DFT results

formula & space group & case & experiment & theory & result \\
\hline
ThIrPtB & P3212 & - & - & r²SCAN & volumetric mass density 15.16 g/cm^3; ΔE vs. competing phases 91 meV/atom; E$_{coh}$ per atom 7.15 eV per atom; electronic density of states at the Fermi level N(E$_{F}$) 0.38 per eV per atom \\
MgIr$_{3}$B & Pm$\bar{3}$m, #221 & - & - & r²SCAN & volumetric mass density 14.88 g/cm^3; E$_{coh}$ per atom 6.13 eV per atom; electronic density of states at the Fermi level N(E$_{F}$) 0.354 per eV per atom \\
LiURuO6 & P-31c & - & - & r²SCAN & volumetric mass density 7.17 g/cm^3; ΔE vs. competing phases 22 meV/atom; E$_{coh}$ per atom 5.61 eV per atom \\
Zr$_{2}$PTe$_{2}$ & R$\bar{3}$m, #166 & - & - & r²SCAN & volumetric mass density 5.97 g/cm^3; ΔE vs. competing phases -19 meV/atom; E$_{coh}$ per atom 5.14 eV per atom; electronic density of states at the Fermi level N(E$_{F}$) 0.33 per eV per atom \\
FeCrVO$_{7}$ & P1, #1 & - & - & r²SCAN+U & volumetric mass density 3.33 g/cm^3; ΔE vs. competing phases 19 meV/atom \\
Ca5Ni2B4N6 & C2 & - & - & PBE & volumetric mass density 3.24 g/cm^3; ΔE vs. competing phases 40 meV/atom; E$_{coh}$ per atom 5.44 eV per atom; electronic density of states at the Fermi level N(E$_{F}$) 0.05 per eV per atom \\
KCoPt$_{3}$O$_{8}$ & Cm, #8 & spin polarisation off & - & r²SCAN & volumetric mass density 8.98 g/cm^3; E$_{coh}$ per atom 4.44 eV per atom \\
iridium diarsenide & Pa$\bar{3}$, #205 & - & IrAs2 (P21/c): density = 10.86 g/cm³ (300 K) & PBE & volumetric mass density 10.47 g/cm^3; ΔE vs. competing phases 172 meV/atom; E$_{coh}$ per atom 4.72 eV per atom; electronic density of states at the Fermi level N(E$_{F}$) 0.93 per eV per atom \\